First-principles data

| crystal | case | functional | remark | Zn 1s BE shift (initial state only) vs. mean Zn BE of the defect-free film [eV] | initial-state zinc 1s core-electron binding energy minus that of the same atom without the defect [eV] |
|---|---|---|---|---|---|
| amorphous InGaZnO4 of low density (5.24 g/cm³) | Zn atom (bonded to 4 O; 3.02 Å from the defect) at an O vacancy (charge +2; the missing O was bonded to 2 Ga and 1 Zn; nearest metals Ga at 2.2 Å, Zn at 2.3 Å, Ga at 2.6 Å, Zn at 3.0 Å and Ga at 3.3 Å) | r²SCAN | not checked against measurements; a learned potential made the glass; the structure isn't a minimum in HSE06; includes a lasting rearrangement of the glass; without the cell's charged background, about 0.2 eV higher per unit of positive charge; with the core hole its sign may differ | -0.23 | -0.02 |